When the tetragonal MgMnGe(1 0 0) surface (space group P4/nmm) (slab: large) is calculated with RPBE, the adsorption energy of N by RPBE is -0.48 eV.

When tetragonal Hf2ZrGeO8 (space group I-42m) is calculated with r2SCAN, the formation energy is -3.29 eV/atom.